Relaxed structures from a DFT study of Rh on Si's site at the 90° Shockley partial in Si (Fd-3m)

They can include metastable forms and reference structures, such as a clean host or a free molecule. Learned potentials proposed many of the starting structures, and made any amorphous part.

The defect in the dipole's cell (RhSi575, net moment 1 μB), relaxed in r2SCAN:
576
Lattice="18.8433 -18.9121 -0.0004 21.0148 18.9121 -0.0003 0 0 15.3992" pbc="T T T"
Si 23.084 -12.989 0.047
Si 18.672 -12.2 0.043
Si 25.256 -12.154 0.038
Si 11.931 -9.847 0.034
Si 18.641 -9.84 -0.001
Si 14.17 -9.046 0.001
Si 9.706 -5.786 0.049
Si 30.72 5.8 0.045
Si 26.255 9.058 0
Si 21.786 9.852 -0.001
Si 28.495 9.859 0.034
Si 15.168 12.165 0.041
Si 21.752 12.212 0.044
Si 21.007 -16.15 0.107
Si 16.553 -15.348 0.097
Si 16.456 -12.988 0.051
Si 7.475 -6.654 0.054
Si 9.695 -3.37 0.07
Si 31.768 -2.887 0.133
Si 5.064 -2.747 0.113
Si 35.356 2.757 0.111
Si 8.647 2.901 0.131
Si 30.73 3.385 0.063
Si 4.34 3.57 0.105
Si 32.95 6.667 0.052
Si 17.337 13.003 0.052
Si 23.968 13 0.052
Si 17.213 15.354 0.122
Si 23.867 15.36 0.099
Si 19.396 16.16 0.117
Si 37.94 -0.392 0.199
Si 2.479 0.405 0.199
Si 4.737 -0.39 0.265
Si 35.684 0.401 0.264
Si 31.335 -0.605 0.517
Si 9.089 0.622 0.535
Si 29.054 -0.558 1.366
Si 11.36 0.63 1.423
Si 28.606 -2.811 1.629
Si 15.745 -0.394 1.688
Si 22.42 -0.386 1.745
Si 18.008 0.395 1.748
Si 24.683 0.404 1.683
Si 26.384 -5.917 1.848
Si 26.427 -3.584 1.798
Si 13.15 -3.472 1.823
Si 19.908 -3.54 1.823
Si 15.451 -2.74 1.816
Si 22.146 -2.735 1.811
Si 18.287 2.744 1.812
Si 24.976 2.75 1.813
Si 11.776 2.912 1.784
Si 27.277 3.481 1.817
Si 13.991 3.599 1.801
Si 20.523 3.551 1.822
Si 14.052 5.939 1.844
Si 15.294 -9.838 1.931
Si 21.952 -9.84 1.919
Si 28.521 -9.788 1.869
Si 17.527 -9.054 1.918
Si 24.148 -9.03 1.908
Si 17.562 -6.69 1.875
Si 24.176 -6.686 1.867
Si 30.717 -6.729 1.908
Si 13.086 -5.853 1.879
Si 19.796 -5.899 1.865
Si 20.632 5.91 1.864
Si 27.339 5.862 1.877
Si 16.259 6.704 1.865
Si 22.865 6.701 1.873
Si 9.687 6.806 1.863
Si 16.281 9.048 1.91
Si 22.898 9.065 1.918
Si 11.89 9.848 1.886
Si 25.13 9.849 1.93
Si 18.477 9.855 1.919
Si 17.694 -16.141 2.029
Si 19.892 -15.347 2.023
Si 13.089 -13.019 1.983
Si 19.788 -12.991 1.974
Si 15.316 -12.21 1.97
Si 21.986 -12.194 1.965
Si 10.815 -9.024 1.96
Si 10.828 -6.619 1.962
Si 32.917 -5.995 1.971
Si 6.318 -5.885 1.985
Si 6.243 -3.512 2.024
Si 8.465 -2.647 2.031
Si 31.952 2.65 2.03
Si 5.439 2.772 2.04
Si 34.174 3.519 2.022
Si 7.567 3.665 2.043
Si 7.509 5.998 1.97
Si 29.597 6.629 1.959
Si 29.61 9.035 1.96
Si 18.439 12.209 1.968
Si 25.106 12.22 1.971
Si 20.636 13.004 1.975
Si 20.527 15.36 2.025
Si 22.725 16.154 2.031
Si 32.79 -3.678 2.067
Si 34.933 -2.768 2.06
Si 1.408 -0.397 2.118
Si 39.013 0.41 2.117
Si 34.611 -0.415 2.209
Si 5.805 0.424 2.214
Si 8.085 -0.309 2.394
Si 32.333 0.307 2.388
Si 12.374 -0.303 3.418
Si 28.052 0.303 3.399
Rh 29.558 -3.673 3.592
Si 25.759 -0.398 3.584
Si 14.669 0.408 3.587
Si 16.555 -3.538 3.747
Si 23.218 -3.527 3.741
Si 18.818 -2.75 3.743
Si 25.445 -2.742 3.724
Si 12.025 -2.645 3.74
Si 19.085 -0.399 3.679
Si 21.342 0.409 3.676
Si 28.399 2.645 3.736
Si 14.998 2.752 3.717
Si 21.611 2.76 3.742
Si 17.221 3.54 3.74
Si 23.873 3.548 3.744
Si 10.773 3.761 3.735
Si 18.64 -9.84 3.848
Si 25.242 -9.802 3.838
Si 20.855 -9.046 3.838
Si 27.445 -9.016 3.795
Si 14.199 -6.666 3.809
Si 20.889 -6.688 3.794
Si 27.464 -6.68 3.785
Si 16.454 -5.901 3.794
Si 23.105 -5.884 3.785
Si 17.325 5.896 3.784
Si 23.972 5.911 3.792
Si 10.78 6.066 3.774
Si 12.997 6.747 3.771
Si 19.539 6.7 3.794
Si 26.226 6.677 3.806
Si 12.999 9.069 3.795
Si 19.571 9.059 3.838
Si 26.255 9.058 3.85
Si 15.199 9.835 3.841
Si 21.786 9.852 3.848
Si 16.553 -15.349 3.945
Si 16.455 -12.989 3.9
Si 23.09 -12.981 3.896
Si 18.671 -12.201 3.892
Si 25.264 -12.141 3.888
Si 11.93 -9.849 3.884
Si 14.169 -9.048 3.851
Si 7.475 -6.654 3.904
Si 29.68 -5.925 3.858
Si 9.706 -5.786 3.899
Si 9.695 -3.37 3.919
Si 30.725 3.378 3.915
Si 30.718 5.795 3.895
Si 32.948 6.663 3.902
Si 28.494 9.858 3.884
Si 15.167 12.167 3.896
Si 21.753 12.213 3.893
Si 17.339 13 3.9
Si 23.968 13 3.901
Si 23.867 15.36 3.947
Si 21.01 -16.146 3.956
Si 31.669 -2.976 4.025
Si 5.064 -2.746 3.962
Si 37.94 -0.392 4.047
Si 2.48 0.407 4.048
Si 35.356 2.755 3.958
Si 8.647 2.9 3.979
Si 4.343 3.576 3.954
Si 17.228 15.352 3.954
Si 19.406 16.162 3.955
Si 4.737 -0.39 4.114
Si 35.681 0.398 4.11
Si 31.331 -0.656 4.363
Si 9.089 0.621 4.384
Si 29.067 -0.691 5.22
Si 11.36 0.63 5.273
Si 15.745 -0.394 5.537
Si 24.679 0.404 5.531
Si 26.481 -3.611 5.636
Si 28.737 -3.01 5.596
Si 22.417 -0.385 5.595
Si 18.008 0.396 5.597
Si 11.776 2.912 5.633
Si 13.99 3.599 5.65
Si 28.523 -9.793 5.718
Si 30.75 -6.792 5.744
Si 17.561 -6.691 5.724
Si 24.161 -6.699 5.717
Si 13.085 -5.853 5.729
Si 19.795 -5.899 5.714
Si 26.364 -5.937 5.699
Si 13.149 -3.472 5.673
Si 19.905 -3.54 5.672
Si 15.451 -2.74 5.665
Si 22.143 -2.735 5.658
Si 18.287 2.745 5.661
Si 24.974 2.749 5.662
Si 27.275 3.48 5.664
Si 20.523 3.551 5.671
Si 14.053 5.939 5.692
Si 20.631 5.91 5.714
Si 27.339 5.861 5.725
Si 16.26 6.703 5.715
Si 22.864 6.701 5.722
Si 9.686 6.802 5.71
Si 11.907 9.803 5.723
Si 13.089 -13.022 5.833
Si 19.786 -12.993 5.823
Si 15.316 -12.212 5.819
Si 21.984 -12.198 5.814
Si 15.294 -9.84 5.78
Si 21.948 -9.845 5.767
Si 17.526 -9.054 5.768
Si 10.814 -9.025 5.81
Si 24.143 -9.039 5.758
Si 10.827 -6.619 5.811
Si 32.928 -5.994 5.838
Si 6.317 -5.885 5.834
Si 7.508 5.996 5.818
Si 29.596 6.628 5.808
Si 16.282 9.046 5.76
Si 29.61 9.034 5.809
Si 22.898 9.065 5.767
Si 25.129 9.849 5.779
Si 18.477 9.854 5.769
Si 18.441 12.208 5.817
Si 25.105 12.22 5.82
Si 20.638 13.004 5.824
Si 17.693 -16.142 5.878
Si 19.89 -15.349 5.872
Si 32.851 -3.666 5.908
Si 6.243 -3.512 5.873
Si 34.978 -2.76 5.888
Si 8.464 -2.647 5.881
Si 31.955 2.643 5.87
Si 5.438 2.771 5.89
Si 34.176 3.515 5.87
Si 7.567 3.664 5.892
Si 20.527 15.36 5.872
Si 22.725 16.154 5.878
Si 1.407 -0.397 5.966
Si 39.013 0.41 5.965
Si 34.614 -0.415 6.06
Si 5.804 0.424 6.063
Si 8.085 -0.309 6.244
Si 32.328 0.297 6.225
Si 28.051 0.282 7.23
Si 12.374 -0.302 7.268
Si 25.757 -0.404 7.427
Si 14.668 0.408 7.437
Si 25.452 -2.747 7.549
Si 19.084 -0.399 7.529
Si 21.34 0.41 7.526
Si 27.424 -9.051 7.647
Si 20.886 -6.688 7.645
Si 27.428 -6.732 7.628
Si 16.453 -5.9 7.644
Si 23.1 -5.886 7.634
Si 29.668 -3.766 7.602
Si 16.554 -3.537 7.596
Si 23.221 -3.531 7.578
Si 18.816 -2.75 7.591
Si 12.025 -2.645 7.59
Si 28.402 2.635 7.57
Si 14.997 2.752 7.566
Si 21.609 2.761 7.592
Si 17.221 3.539 7.59
Si 23.871 3.548 7.593
Si 10.773 3.76 7.585
Si 17.324 5.896 7.635
Si 23.971 5.912 7.642
Si 10.78 6.065 7.624
Si 13 6.738 7.625
Si 19.539 6.7 7.644
Si 23.083 -12.991 7.746
Si 18.671 -12.201 7.741
Si 25.255 -12.158 7.738
Si 11.93 -9.85 7.733
Si 18.64 -9.841 7.698
Si 25.226 -9.825 7.688
Si 14.169 -9.048 7.701
Si 20.855 -9.047 7.687
Si 14.199 -6.667 7.658
Si 29.651 -6.068 7.652
Si 9.705 -5.786 7.748
Si 30.718 5.79 7.743
Si 26.225 6.677 7.653
Si 13.006 9.058 7.651
Si 19.571 9.059 7.688
Si 26.255 9.059 7.699
Si 15.203 9.829 7.694
Si 21.785 9.853 7.698
Si 28.494 9.859 7.733
Si 21.753 12.213 7.743
Si 23.967 13.001 7.75
Si 21.006 -16.151 7.806
Si 16.554 -15.349 7.795
Si 16.456 -12.989 7.75
Si 7.474 -6.654 7.754
Si 9.694 -3.37 7.769
Si 31.786 -2.894 7.847
Si 5.064 -2.747 7.811
Si 35.357 2.756 7.809
Si 8.647 2.899 7.829
Si 30.728 3.37 7.76
Si 4.339 3.569 7.804
Si 32.948 6.661 7.751
Si 15.18 12.16 7.752
Si 17.347 13.001 7.752
Si 17.237 15.353 7.806
Si 23.866 15.361 7.795
Si 19.414 16.162 7.806
Si 37.942 -0.393 7.896
Si 2.479 0.404 7.898
Si 4.737 -0.391 7.964
Si 35.683 0.4 7.96
Si 31.335 -0.614 8.229
Si 9.089 0.621 8.234
Si 29.061 -0.618 9.102
Si 11.36 0.63 9.123
Si 15.744 -0.393 9.387
Si 22.419 -0.386 9.443
Si 18.007 0.396 9.447
Si 24.681 0.402 9.377
Si 26.372 -5.926 9.545
Si 26.437 -3.588 9.495
Si 13.149 -3.472 9.522
Si 19.908 -3.54 9.517
Si 28.647 -2.895 9.473
Si 15.45 -2.739 9.515
Si 22.148 -2.735 9.5
Si 18.286 2.745 9.511
Si 24.976 2.748 9.509
Si 11.776 2.912 9.484
Si 27.278 3.476 9.505
Si 13.991 3.596 9.502
Si 20.522 3.552 9.521
Si 14.054 5.934 9.546
Si 15.295 -9.837 9.63
Si 21.947 -9.843 9.618
Si 28.522 -9.8 9.569
Si 17.527 -9.053 9.617
Si 24.143 -9.037 9.607
Si 30.744 -6.799 9.584
Si 17.561 -6.69 9.574
Si 24.166 -6.693 9.565
Si 13.086 -5.853 9.579
Si 19.794 -5.899 9.564
Si 20.63 5.911 9.564
Si 27.34 5.86 9.569
Si 16.261 6.701 9.567
Si 22.863 6.702 9.571
Si 9.686 6.797 9.562
Si 16.284 9.043 9.613
Si 22.897 9.066 9.617
Si 11.907 9.8 9.575
Si 18.479 9.854 9.62
Si 25.128 9.852 9.627
Si 17.693 -16.142 9.728
Si 19.891 -15.349 9.722
Si 13.092 -13.016 9.682
Si 19.786 -12.993 9.673
Si 15.319 -12.208 9.669
Si 21.983 -12.198 9.664
Si 10.815 -9.025 9.659
Si 10.828 -6.619 9.661
Si 32.921 -5.985 9.677
Si 6.317 -5.884 9.684
Si 6.241 -3.512 9.724
Si 34.992 -2.758 9.745
Si 8.463 -2.647 9.731
Si 31.959 2.658 9.725
Si 5.437 2.769 9.74
Si 34.18 3.523 9.72
Si 7.566 3.661 9.742
Si 7.507 5.992 9.669
Si 29.597 6.627 9.656
Si 29.61 9.033 9.658
Si 18.444 12.208 9.671
Si 25.104 12.222 9.669
Si 20.64 13.004 9.676
Si 20.53 15.36 9.724
Si 22.728 16.153 9.729
Si 32.868 -3.654 9.757
Si 1.408 -0.399 9.816
Si 39.014 0.41 9.815
Si 34.62 -0.412 9.911
Si 5.803 0.422 9.913
Si 8.084 -0.309 10.094
Si 32.34 0.321 10.085
Si 12.374 -0.302 11.118
Si 28.047 0.321 11.095
Si 25.755 -0.394 11.28
Si 14.668 0.408 11.289
Si 29.658 -3.748 11.406
Si 16.555 -3.537 11.444
Si 23.204 -3.528 11.434
Si 18.819 -2.75 11.439
Si 25.425 -2.737 11.409
Si 12.025 -2.644 11.44
Si 19.085 -0.398 11.377
Si 21.34 0.41 11.374
Si 28.399 2.661 11.427
Si 14.997 2.753 11.42
Si 21.61 2.761 11.44
Si 17.221 3.538 11.441
Si 23.872 3.549 11.44
Si 10.773 3.759 11.435
Si 18.639 -9.84 11.548
Si 25.227 -9.823 11.537
Si 20.854 -9.047 11.537
Si 27.423 -9.048 11.494
Si 14.199 -6.665 11.508
Si 20.886 -6.688 11.494
Si 27.427 -6.728 11.475
Si 29.646 -6.051 11.487
Si 16.455 -5.9 11.494
Si 23.101 -5.885 11.484
Si 17.325 5.894 11.486
Si 23.971 5.912 11.489
Si 10.78 6.063 11.475
Si 12.999 6.739 11.477
Si 19.539 6.7 11.495
Si 26.224 6.681 11.497
Si 13.004 9.057 11.502
Si 19.571 9.059 11.54
Si 26.254 9.061 11.545
Si 15.2 9.833 11.541
Si 21.785 9.852 11.549
Si 16.555 -15.348 11.646
Si 16.456 -12.988 11.6
Si 23.083 -12.991 11.596
Si 18.671 -12.2 11.592
Si 25.255 -12.157 11.588
Si 11.931 -9.848 11.584
Si 14.17 -9.047 11.551
Si 7.475 -6.654 11.603
Si 9.706 -5.786 11.598
Si 9.695 -3.369 11.619
Si 30.729 3.381 11.613
Si 30.719 5.797 11.594
Si 32.95 6.665 11.602
Si 28.495 9.859 11.582
Si 15.171 12.167 11.596
Si 21.753 12.213 11.595
Si 17.343 13.002 11.601
Si 23.968 13 11.602
Si 23.864 15.36 11.649
Si 21.005 -16.151 11.656
Si 31.778 -2.886 11.684
Si 5.062 -2.747 11.663
Si 37.945 -0.392 11.747
Si 2.478 0.403 11.749
Si 35.358 2.759 11.659
Si 8.647 2.898 11.68
Si 4.339 3.569 11.654
Si 17.244 15.354 11.66
Si 19.419 16.162 11.66
Si 4.736 -0.391 11.815
Si 35.689 0.403 11.811
Si 31.337 -0.605 12.074
Si 9.089 0.62 12.085
Si 29.065 -0.606 12.948
Si 11.36 0.63 12.973
Si 15.746 -0.394 13.237
Si 24.677 0.409 13.229
Si 26.435 -3.583 13.342
Si 28.644 -2.889 13.281
Si 22.416 -0.383 13.293
Si 18.009 0.395 13.297
Si 11.776 2.912 13.335
Si 28.521 -9.795 13.418
Si 30.736 -6.783 13.428
Si 17.562 -6.689 13.424
Si 24.167 -6.691 13.414
Si 13.086 -5.852 13.429
Si 19.796 -5.898 13.415
Si 26.372 -5.921 13.393
Si 13.151 -3.472 13.372
Si 19.902 -3.539 13.37
Si 15.453 -2.74 13.365
Si 22.137 -2.731 13.355
Si 18.288 2.744 13.362
Si 24.974 2.755 13.359
Si 20.524 3.55 13.371
Si 27.27 3.502 13.353
Si 13.989 3.602 13.355
Si 14.05 5.942 13.401
Si 20.632 5.909 13.414
Si 27.336 5.877 13.418
Si 16.259 6.702 13.416
Si 22.865 6.701 13.422
Si 9.686 6.801 13.411
Si 11.904 9.814 13.422
Si 13.092 -13.015 13.533
Si 19.786 -12.992 13.523
Si 15.319 -12.208 13.519
Si 21.984 -12.197 13.514
Si 15.296 -9.837 13.48
Si 21.948 -9.842 13.467
Si 17.528 -9.053 13.468
Si 10.815 -9.023 13.509
Si 24.144 -9.035 13.457
Si 10.828 -6.618 13.511
Si 32.916 -5.98 13.524
Si 6.318 -5.885 13.534
Si 7.507 5.994 13.519
Si 29.597 6.632 13.507
Si 16.281 9.045 13.461
Si 29.611 9.036 13.508
Si 22.898 9.064 13.467
Si 25.13 9.848 13.479
Si 18.476 9.855 13.471
Si 18.439 12.21 13.52
Si 25.106 12.219 13.52
Si 20.637 13.004 13.526
Si 17.693 -16.142 13.58
Si 19.89 -15.348 13.573
Si 32.856 -3.648 13.599
Si 6.242 -3.513 13.574
Si 34.984 -2.759 13.592
Si 8.464 -2.647 13.581
Si 31.96 2.659 13.575
Si 5.438 2.77 13.59
Si 34.181 3.524 13.571
Si 7.566 3.662 13.592
Si 20.522 15.36 13.582
Si 22.722 16.153 13.584
Si 1.407 -0.399 13.668
Si 39.013 0.41 13.667
Si 34.623 -0.411 13.758
Si 5.803 0.423 13.763
Si 8.084 -0.309 13.944
Si 32.344 0.321 13.934
Si 28.041 0.363 14.918
Si 12.375 -0.303 14.968
Si 25.76 -0.386 15.128
Si 14.669 0.407 15.137
Si 29.649 -3.736 15.216
Si 19.086 -0.399 15.229
Si 21.341 0.409 15.227
Si 27.424 -9.043 15.344
Si 20.891 -6.687 15.345
Si 27.429 -6.723 15.324
Si 29.644 -6.037 15.34
Si 16.455 -5.9 15.344
Si 23.106 -5.882 15.335
Si 16.556 -3.537 15.297
Si 23.204 -3.525 15.283
Si 18.818 -2.75 15.293
Si 25.426 -2.73 15.255
Si 12.026 -2.645 15.289
Si 28.396 2.689 15.267
Si 14.998 2.75 15.268
Si 21.611 2.76 15.292
Si 17.221 3.539 15.29
Si 23.873 3.548 15.294
Si 10.773 3.762 15.285
Si 17.325 5.896 15.335
Si 23.972 5.911 15.342
Si 10.779 6.068 15.326
Si 19.54 6.7 15.344
Si 12.993 6.757 15.331
Si 25.228 -9.82 15.387
Si 20.857 -9.046 15.388
Si 14.2 -6.665 15.358
Si 26.226 6.677 15.355
Si 12.993 9.083 15.36
Si 19.571 9.058 15.389
Si 15.197 9.834 15.39
